Computed values

optB88-vdW//r²SCAN+rVV10 gives the reaction Mo(CO)6 → Mo(CO)5* + CO* at a full inhibitor layer of CF3COOH (bound by CF3COOH → C2O2F3* + ½ H2; 5.6 per nm²) on pristine (100) surface of TiN (supercell area of 1.78 nm²) (remark: not checked against measurements; a surface atom is drawn up, over an unknown barrier; from a constrained structure, not a true saddle) a transition-state energy referenced to the reactants at infinite separation of 4.23 eV, an activation barrier relative to the adsorbed state of 4.68 eV and a ΔETS = ETS(with inhibitor) − ETS(without inhibitor), best site on each surface of 5.05 eV.
transition-state theory on r²SCAN+rVV10 gives tricarbonyl(2,3-dimethylbutadiene)ruthenium adsorbed on amorphous InGaZnO4 with 6.9 OH/nm² (supercell area of 1.16 nm²) (remark: not checked against measurements; one patch of a glass that a learned potential made; the slab has a lower form) an Ea(molecular desorption, 250 °C) in the Arrhenius rate law of 0.81 eV, a lg(A/s⁻¹) for desorption of the undissociated molecule, T = 250 °C of 18.0, a log10 k_des (k_des in s⁻¹) for desorption of the intact molecule at 150 °C of 8.3, a log10 k_des (k_des in s⁻¹) for desorption of the intact molecule at 250 °C of 10.2, a log10 k_des (k_des in s⁻¹) for desorption of the intact molecule at 350 °C of 11.4 and a log10 k_des (k_des in s⁻¹) for desorption of the intact molecule at 450 °C of 12.3.
optB88-vdW//r²SCAN+rVV10 gives the reaction Mo(PhEt)2 → Mo(PhEt)* + PhEt (Mo(PhEt)2 = bis(ethylbenzene)molybdenum) on Cl-covered m-HfO2(-111) (terminal: 2.3 nm⁻², bridging: 6.9 nm⁻²) (supercell area of 1.31 nm²) (remark: r2SCAN+rVV10 missed its lab check on barriers; a lower path may exist; a spin crossing wasn't calculated; an electron probably moves on adsorption; includes the strain of a crowded layer; the saddle may be that of another motion) an activation barrier relative to the adsorbed state of 1.57 eV.
optB88-vdW//r²SCAN+rVV10 gives the reaction Ru(EtCp)2 → Ru(EtCp)* + EtCp* (Ru(EtCp)2 = bis(ethylcyclopentadienyl)ruthenium) on bare copper(100) (supercell area of 1.01 nm²) (remark: r2SCAN+rVV10 missed its lab check on barriers; crowded by its periodic images) an activation barrier relative to the adsorbed state of 1.94 eV.
transition-state theory on r²SCAN+rVV10 predicts that HfCl4 adsorbed on a full inhibitor layer of CF3C2H4SH (bound by CF3C2H4SH → C3H4SF3* + ½ H2; 6.1 per nm²), less one molecule per cell, on bare W(110) (1.48 nm² cell, gas at 10 Pa) (remark: not checked against measurements; the reference layer relaxed to a lower form; with estimated vibrations) has a log10 θ_mol,eq (fractional, non-reactive) at 250 °C of -9.7.
transition-state theory on optB88-vdW//r²SCAN+rVV10 gives the reaction O-H* + Ru(EtCp)2 → O-Ru(EtCp)* + EtCpH (Ru(EtCp)2 = bis(ethylcyclopentadienyl)ruthenium) at a full inhibitor layer of benzotriazole (bound by benzotriazole + OH* → C6H4N3* + H2O; 2.1 per nm²), less one molecule per cell, on amorphous SiO2 with 4.1 OH/nm² (supercell area 1.45 nm², p_gas = 10 Pa) (remark: not checked against measurements; one patch of a glass that a learned potential made; the reference layer relaxed to a lower form; the slab has a lower form; with estimated vibrations) a log10(net TOF / s⁻¹) at 150 °C, without competing reactions of -10.0, a log10(net TOF / s⁻¹) at 250 °C, without competing reactions of -7.3 and a log10(net TOF / s⁻¹) at 350 °C, without competing reactions of -5.5.
RPBE//r²SCAN+rVV10 gives the reaction HfCp(NMe2)3 → C11H22HfN3* + H* (by C-H scission, on the surface's metal atoms; HfCp(NMe2)3 = (cyclopentadienyl)tris(dimethylamido)hafnium) on bare cubic-phase TaN(100) with a distortion (supercell area of 1.54 nm²) (remark: not checked against measurements; a structure isn't fully relaxed; its electronic state is in doubt; the ideal slab's distortion is peculiar to this cell) a reaction energy with the products still adsorbed, referenced to the separated reactants of -0.03 eV.
optB88-vdW//r²SCAN+rVV10 gives the reaction MoCl5 → MoCl4* + Cl* at a full inhibitor layer of hexanethiol (bound by HexSH → C6H13S* + ½ H2; 5.9 per nm²) on bare molybdenum(110) (supercell area of 1.54 nm²) (remark: not checked against measurements; its electronic state is in doubt; the inhibitors move aside, over an unknown barrier) a reaction energy with the products still adsorbed, referenced to the separated reactants of -0.49 eV.
optB88-vdW//r²SCAN+rVV10 predicts that GeCl4 adsorbed on chlorine-passivated Si0.5Ge0.5(100)-(2×1) surface with a single Cl on every dimer atom (supercell area of 1.22 nm²) (remark: not checked against measurements; one random arrangement of the alloy) has an adsorption energy for molecular (undissociated) adsorption, negative if favourable of -0.41 eV.
optB88-vdW//r²SCAN+rVV10 gives H2 adsorbed on hydroxylated monoclinic ZrO2(-111), with 4.5 bridging OH per nm², carrying the product of O-H* + MoCp2H2 → O-MoH2(C5H5)* + CpH (supercell area of 1.33 nm²) (remark: not checked against measurements) an adsorption energy for molecular (undissociated) adsorption, negative if favourable of -0.15 eV.
transition-state theory on rev-vdW-DF2//r²SCAN+rVV10 predicts that the reaction HfCp2Me2 → Hf(C5H5)Me2* + C5H5* (HfCp2Me2 = bis(cyclopentadienyl)dimethylhafnium) at a full inhibitor layer of 3-hexyne (bound by hexyne → C6H9* + ½ H2; 3.2 per nm²) on bare ruthenium(0001) (supercell area 1.57 nm², p_gas = 10 Pa) (remark: not checked against measurements; from a constrained structure, not a true saddle; with estimated vibrations) has a log10 of the forward rate constant from the adsorbed state (s⁻¹) at 250 °C of -27.5.
transition-state theory on rev-vdW-DF2//r²SCAN+rVV10 predicts that bis(ethylbenzene)molybdenum adsorbed on bare cobalt(0001) (supercell area of 1.47 nm²) (remark: this method missed its lab check on desorption; a structure isn't fully relaxed; the adsorbed molecule has a nearly broken bond) has an Ea(molecular desorption, 250 °C) in the Arrhenius rate law of 1.70 eV, a log10 k_des (k_des in s⁻¹) for desorption of the intact molecule at 150 °C of -2.8, a log10 k_des (k_des in s⁻¹) for desorption of the intact molecule at 250 °C of 1.1, a log10 k_des (k_des in s⁻¹) for desorption of the intact molecule at 350 °C of 3.7 and a log10 k_des (k_des in s⁻¹) for desorption of the intact molecule at 450 °C of 5.5.